First-principles data

HSE06+SOC gives free holes in LiRb2AsO4 in Cmc2_1, orthorhombic (remark: The holes are so heavy that they may hop rather than move in bands, which the calculation assumes) a peak thermoelectric power factor per relaxation time at 300 K of 12 ×10¹⁰ W/(m K² s), a peak thermoelectric power factor per relaxation time at 600 K of 14 ×10¹⁰ W/(m K² s) and a peak thermoelectric power factor per relaxation time at 900 K of 13 ×10¹⁰ W/(m K² s). HSE06+SOC predicts that free holes in rock-salt YN in Fm-3m, cubic has a maximum PF/τ at 300 K with a Seebeck coefficient of at least 100 μV/K in magnitude of 11 ×10¹⁰ W/(m K² s) and a maximum PF/τ at 600 K with a Seebeck coefficient of at least 100 μV/K in magnitude of 36 ×10¹⁰ W/(m K² s).